Relaxed structures from a DFT study of interstitial N at the Si core of the basal 90° Shockley partial in SiC (P63mc)

They can include metastable forms and reference structures, such as a clean host or a free molecule. Learned potentials proposed many of the starting structures, and made any amorphous part.

The defect in the dipole's cell (C448NSi448, net moment 1 μB), relaxed in r2SCAN:
897
Lattice="19.5304 -20.1947 -1.4829 17.7455 20.1947 1.5496 0 0 12.3107" pbc="T T T"
C 7.01 -2.979 -0.083
Si 5.332 -2.254 -0.099
C 19.107 -17.97 -0.014
Si 20.904 -17.346 -0.021
C 20.986 -15.452 -0.001
C 15.693 -15.422 0.004
Si 17.466 -14.8 0.005
Si 22.778 -14.828 0.002
C 17.502 -12.907 0.02
C 22.816 -12.923 0.025
Si 15.739 -12.274 0.023
Si 21.043 -12.288 0.025
Si 26.39 -12.317 0.047
C 10.43 -10.413 0.025
C 15.738 -10.394 0.036
C 21.053 -10.392 0.04
Si 13.965 -9.776 0.036
Si 19.273 -9.76 0.042
Si 24.62 -9.752 0.048
C 8.648 -7.951 0.003
Si 10.42 -7.355 0.037
C 31.813 -5.319 0.044
Si 6.934 -4.852 -0.032
C 33.738 -2.813 0.017
Si 31.971 -2.15 0.015
C 26.4 -10.4 0.052
C 13.941 -7.898 0.051
C 19.251 -7.864 0.057
C 24.616 -7.836 0.06
C 29.974 -7.829 0.059
Si 15.696 -7.257 0.058
Si 21.023 -7.232 0.061
Si 26.4 -7.184 0.064
C 10.412 -5.507 0.06
C 15.644 -5.374 0.079
C 20.969 -5.341 0.075
C 26.387 -5.264 0.079
Si 12.138 -4.818 0.081
Si 17.391 -4.728 0.08
Si 22.74 -4.696 0.079
Si 28.196 -4.6 0.061
C 12.083 -2.933 0.127
C 17.275 -2.836 0.098
C 22.628 -2.802 0.094
C 28.197 -2.66 0.056
Si 15.48 -2.219 0.113
Si 20.8 -2.192 0.093
C 15.253 -0.334 0.138
C 20.593 -0.307 0.1
Si 18.778 0.322 0.104
Si 24.18 0.383 0.114
Si 10.319 -2.407 0.154
Si 26.279 -2.14 0.16
Si 13.427 0.279 0.189
C 26.091 -0.285 0.388
C 9.896 -0.574 0.451
C 8.308 -0.559 1.102
Si 7.889 -2.391 1.442
C 2.929 -0.319 1.425
C 29.638 -0.204 1.45
Si 4.758 0.292 1.373
C 4.939 2.183 1.436
Si 6.779 2.767 1.441
Si 18.246 -17.333 1.527
C 23.659 -15.473 1.537
C 18.33 -15.441 1.541
Si 14.837 -14.773 1.545
Si 20.112 -14.813 1.541
Si 7.767 -7.35 1.536
C 7.779 -5.494 1.521
C 4.436 -2.876 1.452
Si 2.712 -2.214 1.46
C 34.885 -0.291 1.535
Si 36.686 0.333 1.529
Si 31.427 0.386 1.507
C 31.59 2.278 1.536
Si 33.365 2.884 1.54
C 6.821 4.675 1.496
Si 10.431 10.436 1.547
C 15.799 12.31 1.537
C 21.1 12.283 1.535
Si 17.584 12.932 1.532
Si 22.871 12.887 1.534
Si 12.242 12.973 1.538
C 17.643 14.824 1.515
C 22.908 14.764 1.513
Si 14.099 15.484 1.519
Si 19.434 15.452 1.507
C 19.553 17.349 1.478
Si 17.809 17.995 1.486
C 14.86 -12.891 1.559
C 20.153 -12.914 1.56
C 25.49 -12.948 1.579
Si 13.094 -12.27 1.559
Si 18.385 -12.283 1.562
Si 23.714 -12.298 1.57
C 13.089 -10.404 1.571
C 18.389 -10.394 1.577
C 23.725 -10.393 1.583
Si 11.315 -9.805 1.567
Si 16.615 -9.764 1.579
Si 21.942 -9.759 1.583
Si 27.292 -9.752 1.595
C 11.302 -7.943 1.576
C 16.588 -7.874 1.594
C 21.926 -7.857 1.597
C 27.297 -7.826 1.601
Si 13.054 -7.296 1.591
Si 18.352 -7.243 1.598
Si 23.704 -7.219 1.601
Si 29.082 -7.18 1.601
C 13.018 -5.423 1.616
C 18.294 -5.356 1.615
C 23.66 -5.325 1.614
C 29.099 -5.254 1.6
Si 9.542 -4.917 1.601
Si 14.752 -4.751 1.622
Si 20.053 -4.716 1.616
Si 25.441 -4.672 1.63
Si 30.928 -4.666 1.584
C 19.933 -2.824 1.627
C 31.006 -2.765 1.567
Si 18.125 -2.203 1.634
Si 23.502 -2.171 1.634
Si 34.67 -2.186 1.552
Si 29.215 -2.072 1.559
C 17.919 -0.318 1.641
C 23.291 -0.284 1.633
Si 21.454 0.334 1.625
C 10.511 2.085 1.646
C 15.94 2.202 1.636
C 21.266 2.225 1.61
C 26.449 2.364 1.612
Si 12.304 2.769 1.641
Si 17.704 2.837 1.619
Si 23.005 2.87 1.603
Si 28.178 3.018 1.551
C 12.238 4.672 1.599
C 17.617 4.726 1.595
C 22.931 4.755 1.583
C 28.184 4.868 1.553
Si 8.628 5.286 1.561
Si 14.022 5.331 1.595
Si 19.382 5.364 1.587
Si 24.676 5.418 1.568
Si 29.953 5.454 1.556
C 8.638 7.218 1.556
C 13.993 7.239 1.574
C 19.341 7.257 1.571
C 24.649 7.293 1.564
C 29.957 7.323 1.568
Si 12.205 7.864 1.568
Si 17.56 7.879 1.57
Si 22.873 7.891 1.566
Si 28.183 7.924 1.567
C 12.208 9.777 1.553
C 17.551 9.771 1.555
C 22.859 9.764 1.556
Si 15.777 10.408 1.552
Si 21.09 10.396 1.552
Si 26.398 10.381 1.562
C 9.557 -3.087 1.665
C 14.65 -2.859 1.651
C 25.344 -2.789 1.664
Si 12.867 -2.259 1.675
Si 16.106 0.309 1.664
C 12.576 -0.377 1.756
Si 10.705 0.186 1.889
Si 26.646 0.534 1.986
Si 7.492 0.206 2.75
C 5.619 -0.36 2.882
Si 28.831 0.553 2.94
Si 6.934 -4.852 3.045
C 7.011 -2.979 2.994
Si 5.332 -2.254 2.979
Si 2.072 0.32 2.975
C 7.686 2.104 2.97
C 2.242 2.212 2.995
Si 4.057 2.825 2.984
Si 5.932 5.331 3.037
C 20.288 14.807 3.05
Si 22.069 15.422 3.044
C 16.895 17.363 3.031
C 19.103 -17.97 3.063
Si 20.902 -17.347 3.056
C 20.985 -15.452 3.076
C 15.691 -15.423 3.081
Si 17.465 -14.801 3.083
Si 22.778 -14.829 3.08
C 17.501 -12.907 3.098
C 22.816 -12.924 3.103
Si 15.739 -12.274 3.1
Si 21.043 -12.289 3.103
Si 26.39 -12.317 3.125
C 10.43 -10.414 3.102
C 15.737 -10.395 3.114
C 21.052 -10.394 3.118
C 26.4 -10.401 3.131
Si 13.964 -9.777 3.113
Si 19.273 -9.761 3.119
Si 24.619 -9.753 3.127
C 8.648 -7.95 3.08
C 13.941 -7.898 3.128
C 19.249 -7.865 3.135
C 24.615 -7.838 3.138
C 29.974 -7.831 3.14
Si 10.42 -7.355 3.114
Si 15.696 -7.257 3.136
Si 21.021 -7.234 3.138
Si 26.4 -7.189 3.144
C 10.412 -5.507 3.138
C 31.813 -5.319 3.125
Si 28.177 -4.585 3.132
C 33.735 -2.811 3.097
C 28.163 -2.607 3.117
Si 31.966 -2.151 3.096
C 32.233 -0.262 3.057
Si 34.033 0.35 3.07
C 34.206 2.24 3.078
C 29.022 2.404 3.077
Si 9.546 2.692 3.138
Si 20.361 2.849 3.146
Si 30.775 2.95 3.08
Si 25.571 2.968 3.138
C 9.529 4.625 3.118
C 14.937 4.71 3.139
C 20.279 4.736 3.127
C 25.55 4.828 3.115
C 30.818 4.822 3.092
Si 11.322 5.296 3.13
Si 16.711 5.353 3.131
Si 22.035 5.38 3.119
Si 27.305 5.465 3.097
C 11.312 7.219 3.109
C 16.673 7.252 3.112
C 21.998 7.266 3.106
C 27.297 7.326 3.103
Si 9.532 7.863 3.096
Si 14.886 7.873 3.11
Si 20.222 7.883 3.107
Si 25.522 7.91 3.103
C 9.538 9.785 3.086
C 14.883 9.772 3.094
C 20.208 9.767 3.093
C 25.512 9.772 3.1
Si 13.105 10.416 3.09
Si 18.439 10.403 3.09
Si 23.739 10.385 3.093
C 13.126 12.328 3.079
C 18.457 12.299 3.074
C 23.739 12.259 3.078
Si 14.919 12.944 3.074
Si 20.234 12.918 3.07
C 14.975 14.841 3.06
Si 16.778 15.465 3.052
C 15.644 -5.374 3.157
C 20.965 -5.343 3.152
C 26.384 -5.274 3.157
Si 12.139 -4.817 3.159
Si 17.391 -4.727 3.157
Si 22.734 -4.7 3.154
C 12.083 -2.933 3.205
C 17.276 -2.835 3.174
C 22.615 -2.805 3.165
Si 10.32 -2.407 3.232
Si 15.481 -2.218 3.19
Si 20.791 -2.19 3.165
Si 26.207 -2.098 3.2
C 15.254 -0.333 3.214
C 20.579 -0.305 3.157
Si 18.771 0.322 3.169
Si 24.028 0.36 3.227
C 13.246 2.171 3.191
C 18.608 2.215 3.158
C 23.868 2.255 3.155
Si 15.02 2.818 3.171
Si 13.427 0.279 3.266
C 25.79 -0.251 3.375
C 9.897 -0.574 3.528
C 8.309 -0.559 4.179
C 4.436 -2.876 4.53
Si 7.89 -2.391 4.52
Si 2.712 -2.214 4.538
C 2.931 -0.319 4.503
C 29.594 -0.185 4.522
Si 4.759 0.292 4.451
C 4.939 2.183 4.514
Si 6.779 2.767 4.519
C 18.005 19.891 4.548
Si 18.246 -17.333 4.604
C 23.658 -15.473 4.614
C 18.331 -15.441 4.618
Si 14.835 -14.774 4.623
Si 20.112 -14.813 4.619
C 14.859 -12.891 4.637
C 20.153 -12.914 4.638
Si 13.094 -12.269 4.636
Si 18.385 -12.282 4.639
Si 23.713 -12.298 4.647
C 13.089 -10.403 4.648
Si 11.314 -9.804 4.644
Si 7.767 -7.35 4.614
C 7.779 -5.494 4.598
C 30.989 -2.757 4.641
Si 34.664 -2.185 4.631
Si 29.194 -2.046 4.63
C 34.869 -0.29 4.613
Si 36.678 0.333 4.606
Si 31.39 0.39 4.581
C 31.588 2.278 4.614
Si 33.361 2.883 4.618
Si 28.17 3.019 4.623
C 6.822 4.675 4.574
C 28.18 4.868 4.631
Si 8.628 5.286 4.639
Si 24.663 5.432 4.65
Si 29.95 5.453 4.633
C 8.638 7.217 4.634
C 19.341 7.258 4.648
C 24.644 7.302 4.643
C 29.956 7.322 4.645
Si 12.206 7.863 4.646
Si 17.56 7.879 4.648
Si 22.87 7.895 4.644
Si 28.181 7.923 4.644
C 12.208 9.776 4.632
C 17.551 9.771 4.632
C 22.857 9.767 4.633
Si 10.431 10.435 4.627
Si 15.777 10.408 4.63
Si 21.089 10.397 4.629
Si 26.398 10.381 4.638
C 15.799 12.31 4.615
C 21.099 12.283 4.612
Si 17.584 12.932 4.61
Si 22.871 12.887 4.612
Si 12.242 12.973 4.618
C 17.643 14.825 4.593
C 22.908 14.764 4.591
Si 14.098 15.485 4.598
Si 19.434 15.452 4.585
C 19.553 17.349 4.557
Si 17.809 17.995 4.565
C 25.489 -12.948 4.657
C 18.389 -10.394 4.655
C 23.725 -10.393 4.662
Si 16.615 -9.762 4.656
Si 21.942 -9.758 4.661
Si 27.292 -9.752 4.674
C 11.302 -7.943 4.653
C 16.588 -7.873 4.672
C 21.925 -7.856 4.675
C 27.297 -7.826 4.68
Si 13.054 -7.296 4.669
Si 18.351 -7.242 4.676
Si 23.703 -7.217 4.678
Si 29.079 -7.173 4.677
C 13.019 -5.422 4.694
C 18.293 -5.355 4.693
C 23.658 -5.321 4.691
C 29.089 -5.237 4.673
Si 9.542 -4.917 4.678
Si 14.752 -4.751 4.7
Si 20.052 -4.715 4.693
Si 25.437 -4.664 4.698
Si 30.92 -4.658 4.66
C 9.557 -3.087 4.742
C 14.652 -2.858 4.729
C 19.931 -2.821 4.705
C 25.329 -2.775 4.721
Si 18.124 -2.201 4.712
Si 23.467 -2.165 4.711
C 17.918 -0.315 4.716
C 23.151 -0.289 4.722
Si 16.105 0.309 4.741
Si 21.382 0.335 4.709
C 10.511 2.085 4.724
C 15.938 2.202 4.713
C 21.241 2.229 4.691
C 26.43 2.382 4.677
Si 12.305 2.769 4.719
Si 17.701 2.837 4.696
Si 22.978 2.879 4.682
C 12.239 4.672 4.677
C 17.616 4.726 4.672
C 22.92 4.762 4.662
Si 14.022 5.331 4.673
Si 19.38 5.365 4.664
C 13.994 7.239 4.652
Si 12.868 -2.259 4.752
C 12.578 -0.377 4.834
Si 26.577 0.526 4.9
Si 10.706 0.186 4.966
Si 7.492 0.206 5.828
C 5.62 -0.36 5.96
Si 28.752 0.55 6.035
C 7.686 2.104 6.048
C 19.104 -17.97 6.14
Si 20.902 -17.346 6.133
Si 6.934 -4.852 6.123
C 7.011 -2.979 6.072
Si 5.332 -2.254 6.056
C 32.2 -0.257 6.139
Si 2.071 0.32 6.051
Si 34.017 0.352 6.149
C 2.241 2.212 6.072
C 29.008 2.397 6.149
Si 4.056 2.825 6.062
Si 5.931 5.331 6.115
Si 20.234 12.919 6.148
C 14.974 14.842 6.139
C 20.288 14.808 6.128
Si 22.07 15.422 6.121
Si 16.777 15.466 6.13
C 16.891 17.364 6.11
C 20.985 -15.452 6.154
C 15.694 -15.42 6.159
Si 17.467 -14.8 6.16
Si 22.778 -14.828 6.157
C 17.502 -12.906 6.176
C 22.816 -12.923 6.181
Si 15.741 -12.271 6.176
Si 21.043 -12.288 6.18
Si 26.39 -12.317 6.203
C 10.43 -10.412 6.179
C 15.738 -10.393 6.191
C 21.052 -10.393 6.196
C 26.399 -10.4 6.209
Si 13.965 -9.775 6.19
Si 19.273 -9.76 6.197
Si 24.619 -9.751 6.204
C 8.648 -7.95 6.159
C 13.942 -7.897 6.206
C 19.249 -7.864 6.212
C 24.614 -7.835 6.216
C 29.972 -7.825 6.216
Si 10.42 -7.355 6.192
Si 15.697 -7.257 6.214
Si 21.02 -7.233 6.216
Si 26.399 -7.184 6.22
C 10.412 -5.506 6.215
C 15.645 -5.373 6.235
C 20.964 -5.341 6.231
C 26.38 -5.265 6.23
C 31.808 -5.313 6.201
Si 12.139 -4.817 6.236
Si 17.392 -4.726 6.236
Si 22.733 -4.699 6.234
Si 28.171 -4.573 6.209
C 22.608 -2.805 6.249
C 33.725 -2.807 6.174
C 28.15 -2.59 6.193
Si 20.782 -2.187 6.247
Si 26.185 -2.091 6.25
Si 31.951 -2.146 6.173
C 18.599 2.216 6.239
C 34.206 2.241 6.155
C 23.854 2.262 6.223
Si 9.546 2.692 6.216
Si 15.021 2.818 6.25
Si 20.349 2.853 6.227
Si 30.767 2.944 6.154
Si 25.562 2.975 6.199
C 9.529 4.625 6.195
C 14.937 4.71 6.217
C 20.274 4.739 6.206
C 25.544 4.835 6.191
C 30.814 4.818 6.169
Si 11.322 5.296 6.207
Si 16.712 5.353 6.209
Si 22.027 5.385 6.198
Si 27.302 5.468 6.174
C 11.312 7.219 6.187
C 16.673 7.252 6.19
C 21.995 7.27 6.185
C 27.295 7.329 6.181
Si 9.532 7.863 6.174
Si 14.886 7.872 6.188
Si 20.219 7.884 6.185
Si 25.521 7.917 6.18
C 9.538 9.785 6.165
C 14.883 9.772 6.172
C 20.207 9.768 6.171
C 25.512 9.776 6.177
Si 13.105 10.416 6.169
Si 18.438 10.404 6.168
Si 23.738 10.387 6.17
C 13.127 12.329 6.158
C 18.457 12.3 6.152
C 23.739 12.26 6.155
Si 14.919 12.945 6.153
C 12.084 -2.932 6.282
C 17.279 -2.833 6.254
Si 10.32 -2.407 6.309
Si 15.482 -2.217 6.269
C 15.257 -0.332 6.293
C 20.545 -0.304 6.251
C 25.688 -0.257 6.289
Si 13.429 0.279 6.345
Si 18.754 0.323 6.257
Si 23.952 0.363 6.261
C 13.247 2.171 6.27
C 9.897 -0.574 6.606
C 8.309 -0.559 7.257
Si 4.758 0.292 7.528
C 4.436 -2.876 7.607
Si 7.89 -2.391 7.597
Si 2.712 -2.214 7.615
C 2.93 -0.319 7.58
C 29.535 -0.164 7.644
C 4.939 2.183 7.591
Si 6.779 2.767 7.596
C 19.553 17.349 7.634
Si 17.808 17.996 7.642
C 18.004 19.892 7.622
Si 18.248 -17.332 7.682
C 23.659 -15.473 7.692
C 18.331 -15.44 7.696
Si 14.846 -14.763 7.7
Si 20.113 -14.812 7.697
C 14.864 -12.883 7.714
C 20.153 -12.913 7.716
C 25.489 -12.947 7.734
Si 13.096 -12.266 7.713
Si 18.386 -12.281 7.718
Si 23.713 -12.297 7.725
C 13.09 -10.401 7.725
C 18.39 -10.393 7.733
C 23.725 -10.391 7.739
Si 11.315 -9.803 7.721
Si 16.615 -9.762 7.734
Si 21.942 -9.757 7.738
C 11.302 -7.942 7.731
Si 7.767 -7.349 7.692
Si 13.054 -7.295 7.747
C 7.779 -5.494 7.676
C 29.087 -5.231 7.748
Si 30.916 -4.651 7.737
C 30.979 -2.745 7.72
Si 34.663 -2.184 7.706
Si 29.176 -2.037 7.721
C 34.873 -0.29 7.682
Si 36.679 0.334 7.68
Si 31.377 0.402 7.674
Si 26.499 0.516 7.726
C 31.592 2.285 7.69
C 26.436 2.379 7.73
Si 33.366 2.885 7.694
Si 28.182 3.02 7.695
C 6.821 4.675 7.652
C 22.918 4.767 7.738
C 28.18 4.871 7.708
Si 8.628 5.286 7.716
Si 19.38 5.365 7.745
Si 24.657 5.447 7.721
Si 29.953 5.456 7.711
C 8.637 7.217 7.711
C 13.993 7.239 7.73
C 19.341 7.258 7.727
C 24.641 7.312 7.719
C 29.956 7.325 7.723
Si 12.205 7.864 7.724
Si 17.56 7.88 7.726
Si 22.867 7.899 7.722
Si 28.182 7.926 7.721
C 12.207 9.778 7.709
C 17.551 9.771 7.71
C 22.855 9.769 7.711
Si 10.43 10.438 7.703
Si 15.777 10.408 7.708
Si 21.088 10.398 7.707
Si 26.398 10.382 7.717
C 15.8 12.31 7.693
C 21.099 12.284 7.69
Si 17.584 12.932 7.688
Si 22.871 12.888 7.69
Si 12.24 12.977 7.695
C 17.643 14.825 7.671
C 22.908 14.764 7.668
Si 14.094 15.488 7.675
Si 19.434 15.452 7.662
Si 27.292 -9.749 7.751
C 16.588 -7.873 7.75
C 21.926 -7.853 7.752
C 27.296 -7.821 7.757
Si 18.352 -7.242 7.754
Si 23.705 -7.214 7.756
Si 29.078 -7.169 7.753
C 13.019 -5.422 7.771
C 18.295 -5.354 7.772
C 23.66 -5.316 7.77
Si 9.542 -4.917 7.756
Si 14.752 -4.75 7.778
Si 20.054 -4.713 7.774
Si 25.439 -4.655 7.773
C 9.557 -3.087 7.82
C 14.652 -2.858 7.806
C 19.934 -2.82 7.791
C 25.334 -2.764 7.793
Si 12.868 -2.259 7.83
Si 18.125 -2.2 7.795
Si 23.469 -2.158 7.788
C 17.918 -0.315 7.807
C 23.149 -0.282 7.801
Si 16.105 0.309 7.825
Si 21.379 0.337 7.792
C 10.511 2.085 7.802
C 15.938 2.202 7.794
C 21.238 2.231 7.768
Si 12.305 2.769 7.797
Si 17.701 2.837 7.778
Si 22.973 2.884 7.755
C 12.239 4.672 7.755
C 17.616 4.726 7.753
Si 14.022 5.331 7.751
C 12.579 -0.377 7.912
Si 10.706 0.186 8.044
Si 7.492 0.207 8.905
C 5.619 -0.36 9.038
C 7.011 -2.979 9.15
Si 5.332 -2.254 9.134
Si 2.072 0.321 9.128
C 7.686 2.104 9.125
C 2.242 2.212 9.149
Si 4.057 2.825 9.139
C 19.106 -17.969 9.218
Si 20.903 -17.346 9.211
C 20.986 -15.452 9.232
C 15.697 -15.417 9.237
Si 17.469 -14.798 9.239
Si 22.778 -14.828 9.235
C 8.648 -7.95 9.236
Si 6.934 -4.852 9.201
C 33.73 -2.808 9.25
Si 31.959 -2.145 9.249
C 32.23 -0.256 9.205
C 25.74 -0.249 9.247
Si 34.032 0.352 9.219
Si 28.875 0.611 9.23
C 34.208 2.243 9.233
C 29.057 2.455 9.226
Si 25.556 3.012 9.247
Si 30.8 2.975 9.232
C 30.83 4.841 9.248
Si 5.931 5.331 9.192
Si 27.305 5.476 9.249
C 9.537 9.787 9.241
C 14.883 9.773 9.249
C 20.208 9.768 9.249
Si 13.105 10.417 9.246
Si 18.439 10.404 9.246
Si 23.738 10.387 9.249
C 13.126 12.33 9.233
C 18.458 12.3 9.229
C 23.739 12.26 9.233
Si 14.919 12.946 9.229
Si 20.234 12.919 9.226
C 14.974 14.843 9.214
C 20.289 14.808 9.205
Si 22.07 15.422 9.199
Si 16.776 15.466 9.207
C 16.891 17.365 9.186
C 17.503 -12.905 9.254
C 22.816 -12.923 9.259
Si 15.741 -12.271 9.256
Si 21.043 -12.287 9.258
Si 26.39 -12.316 9.28
C 10.43 -10.412 9.258
C 15.738 -10.392 9.27
C 21.053 -10.391 9.274
C 26.399 -10.399 9.286
Si 13.965 -9.775 9.269
Si 19.274 -9.759 9.275
Si 24.62 -9.75 9.282
C 13.942 -7.897 9.284
C 19.251 -7.863 9.29
C 24.616 -7.832 9.293
C 29.973 -7.827 9.29
Si 10.42 -7.355 9.27
Si 15.697 -7.257 9.291
Si 21.023 -7.231 9.294
Si 26.399 -7.178 9.298
C 10.412 -5.506 9.293
C 15.644 -5.373 9.313
C 20.97 -5.339 9.309
C 26.382 -5.255 9.309
C 31.81 -5.314 9.275
Si 12.139 -4.817 9.314
Si 17.392 -4.727 9.314
Si 22.74 -4.692 9.315
Si 28.177 -4.572 9.291
C 17.277 -2.834 9.333
C 22.625 -2.797 9.337
C 28.161 -2.588 9.279
Si 15.481 -2.218 9.347
Si 20.795 -2.186 9.332
Si 26.215 -2.082 9.319
C 20.577 -0.302 9.349
Si 18.77 0.323 9.346
Si 23.998 0.374 9.316
C 13.246 2.171 9.348
C 18.607 2.215 9.321
C 23.863 2.27 9.288
Si 9.546 2.692 9.293
Si 15.02 2.818 9.329
Si 20.358 2.851 9.31
C 9.529 4.625 9.273
C 14.937 4.71 9.295
C 20.278 4.738 9.288
C 25.542 4.858 9.251
Si 11.322 5.296 9.285
Si 16.711 5.353 9.288
Si 22.033 5.383 9.279
C 11.312 7.219 9.265
C 16.673 7.252 9.268
C 21.998 7.269 9.265
C 27.298 7.334 9.258
Si 9.532 7.864 9.251
Si 14.886 7.873 9.266
Si 20.221 7.884 9.264
Si 25.521 7.914 9.26
C 25.511 9.775 9.257
C 12.083 -2.932 9.36
Si 10.32 -2.407 9.387
C 15.255 -0.333 9.374
Si 13.428 0.279 9.424
C 9.896 -0.574 9.684
C 8.309 -0.559 10.335
Si 26.834 0.679 10.329
Si 4.758 0.292 10.606
C 4.436 -2.876 10.685
Si 7.889 -2.391 10.675
Si 2.712 -2.214 10.692
C 2.93 -0.319 10.657
C 29.682 -0.177 10.732
C 4.939 2.183 10.669
C 26.446 2.43 10.74
Si 6.779 2.767 10.674
C 6.821 4.675 10.729
C 17.643 14.825 10.748
C 22.908 14.764 10.746
Si 19.434 15.452 10.74
C 19.553 17.349 10.711
Si 17.809 17.996 10.718
C 18.005 19.892 10.698
Si 18.251 -17.331 10.761
C 23.659 -15.473 10.77
C 18.333 -15.44 10.775
Si 14.837 -14.774 10.778
Si 20.114 -14.812 10.775
C 14.86 -12.891 10.792
C 20.153 -12.913 10.793
C 25.489 -12.947 10.812
Si 13.095 -12.266 10.793
Si 18.386 -12.281 10.796
Si 23.714 -12.297 10.803
C 13.09 -10.401 10.805
C 18.39 -10.393 10.811
C 23.726 -10.392 10.816
Si 11.315 -9.804 10.8
Si 16.615 -9.762 10.812
Si 21.944 -9.755 10.816
Si 27.292 -9.75 10.828
C 11.302 -7.943 10.809
C 16.589 -7.873 10.828
C 21.93 -7.85 10.83
C 27.297 -7.822 10.833
Si 7.767 -7.35 10.769
Si 13.054 -7.296 10.825
Si 18.352 -7.242 10.832
Si 23.71 -7.209 10.835
Si 29.081 -7.176 10.828
C 7.779 -5.494 10.754
C 13.018 -5.423 10.849
C 18.295 -5.355 10.849
C 23.672 -5.307 10.849
C 29.096 -5.246 10.823
Si 9.542 -4.917 10.834
Si 30.924 -4.659 10.815
C 30.997 -2.758 10.797
Si 34.668 -2.184 10.783
Si 29.203 -2.042 10.807
C 34.88 -0.29 10.76
Si 36.684 0.334 10.757
Si 31.447 0.397 10.754
C 21.261 2.229 10.849
C 31.602 2.288 10.772
Si 23 2.876 10.838
Si 33.372 2.89 10.777
Si 28.193 3.055 10.766
C 12.238 4.672 10.833
C 17.617 4.726 10.83
C 22.929 4.759 10.819
C 28.191 4.892 10.788
Si 8.628 5.286 10.794
Si 14.022 5.332 10.829
Si 19.382 5.365 10.823
Si 24.673 5.427 10.81
Si 29.961 5.466 10.788
C 8.637 7.218 10.789
C 13.993 7.239 10.807
C 19.341 7.257 10.805
C 24.648 7.298 10.803
C 29.96 7.331 10.801
Si 12.205 7.864 10.801
Si 17.56 7.88 10.804
Si 22.872 7.893 10.801
Si 28.183 7.926 10.8
C 12.207 9.777 10.786
C 17.551 9.771 10.788
C 22.858 9.765 10.79
Si 10.43 10.437 10.779
Si 15.777 10.408 10.785
Si 21.09 10.396 10.785
Si 26.398 10.382 10.795
C 15.8 12.31 10.77
C 21.1 12.283 10.768
Si 17.584 12.932 10.765
Si 22.871 12.887 10.768
Si 12.241 12.976 10.77
Si 14.096 15.487 10.751
Si 14.752 -4.751 10.856
Si 20.054 -4.715 10.851
Si 25.454 -4.639 10.858
C 9.557 -3.087 10.897
C 14.65 -2.859 10.884
C 19.935 -2.822 10.867
C 25.377 -2.722 10.89
Si 12.867 -2.259 10.908
Si 18.126 -2.202 10.872
Si 23.507 -2.154 10.875
C 17.921 -0.317 10.884
C 23.274 -0.273 10.9
Si 16.107 0.309 10.902
Si 21.445 0.339 10.884
C 10.511 2.085 10.879
C 15.94 2.202 10.871
Si 12.304 2.769 10.875
Si 17.704 2.837 10.856
C 12.576 -0.377 10.989
Si 10.704 0.186 11.122
N 27.257 0.027 11.83
Si 7.491 0.207 11.983
C 5.618 -0.36 12.115
Si 2.072 0.321 12.207
Si 28.882 0.517 12.233
C 7.686 2.104 12.203
C 2.242 2.212 12.227
Si 4.057 2.825 12.217
C 32.263 -0.262 12.294
Si 34.05 0.349 12.305
C 34.214 2.241 12.313
C 29.003 2.38 12.307
Si 25.611 2.927 12.345
Si 30.769 2.946 12.311
C 25.567 4.805 12.341
C 30.815 4.819 12.325
Si 5.931 5.331 12.27
Si 27.309 5.471 12.332
C 11.312 7.219 12.342
C 16.672 7.252 12.345
C 21.999 7.265 12.341
C 27.298 7.331 12.338
Si 9.532 7.864 12.328
Si 14.886 7.873 12.343
Si 20.222 7.883 12.341
Si 25.523 7.914 12.338
C 9.538 9.787 12.319
C 14.883 9.772 12.327
C 20.209 9.767 12.326
C 25.512 9.774 12.334
Si 13.105 10.417 12.323
Si 18.439 10.403 12.324
Si 23.739 10.386 12.326
C 13.126 12.329 12.31
C 18.458 12.299 12.307
C 23.739 12.259 12.311
Si 14.919 12.945 12.306
Si 20.234 12.918 12.303
C 14.974 14.841 12.291
C 20.288 14.807 12.283
Si 22.069 15.422 12.277
Si 16.777 15.466 12.284
C 16.894 17.363 12.263
C 13.246 2.171 12.425
C 18.613 2.214 12.395
C 23.897 2.259 12.375
Si 9.545 2.692 12.371
Si 15.02 2.818 12.405
Si 20.366 2.849 12.384
C 9.529 4.626 12.35
C 14.937 4.71 12.372
C 20.281 4.736 12.363
Si 11.321 5.296 12.363
Si 16.711 5.354 12.365
Si 22.037 5.379 12.356
C 18.006 19.892 13.778
